Mg3RhIn (space group Cmcm), (112) surface by DFT (r2SCAN) => WF 3.7 eV
Dy2S3 (space group Pnma) by r²SCAN+rVV10 (remark: 4f moments left out) => magnetic moment 0.0 Bohr magnetons per atom